1. γ′-Co4N, iridium-for-cobalt substitution (Ir_Co) (12-fold site), 1 out of 32: OFR2 (remark: doubtful: it includes the strain energy of another functional's geometry) substitution energy 0.29 eV
2. Sr2Rh3Sn (space group R-3m, no. 166), lead-for-tin substitution (Pb_Sn), 1 out of 4: HSE06 hybrid DFT substitution energy 0.85 eV
3. Bi4As2S3 (space group P-3m1), Br substituting for S (3-fold site), 1 in 12: HSE06+D3(BJ) substitution energy 0.01 eV
4. WAlO4 (space group C2/m, no. 12), rhodium-for-aluminum substitution (Rh_Al), 1 out of 6: DFT (PBEsol) substitution energy 5.79 eV
5. GaPSSe3 (space group P1), Cl substituting for S, 1 in 6: r2SCAN meta-GGA substitution energy 0.11 eV
6. Si11C3 (space group Cm, no. 8), tin-for-silicon substitution (Sn_Si) (site 7 of 11), 1 out of 33: MACE-MPA-0 (machine-learned potential) substitution energy 0.92 eV
7. LiNbO2 (space group P63/mmc), Al substituting for Li, 1 in 8: HSE06 hybrid DFT (remark: doubtful: it includes the strain energy of another functional's geometry) substitution energy 4.28 eV
8. Pb2TiNbO6 (space group P4/mmm, no. 123), antimony-for-lead substitution (Sb_Pb), 1 out of 8: DFT (PBEsol) substitution energy 1.79 eV
9. Sc2Ni5Cu5 (space group Pmmm, no. 47), titanium-for-scandium substitution (Ti_Sc) (next to 10 Cu and 8 Ni), 1 out of 4: SCAN+rVV10 (remark: doubtful: it includes the strain energy of another functional's geometry) substitution energy 1.48 eV
10. orthorhombic MgSiN2 (space group Pna21), V substituting for Si, 1 in 8: MACE-MPA-0+D3(BJ) (machine-learned potential) substitution energy 1.92 eV
11. δ-FeAl3Si2 (space group Pbcn, no. 60), arsenic-for-silicon substitution (As_Si), 1 out of 8: HSE06 hybrid DFT substitution energy -0.12 eV
12. AuAgSn4 (space group C2/m, no. 12), germanium-for-tin substitution (Ge_Sn), 1 out of 16: r2SCAN meta-GGA substitution energy 0.41 eV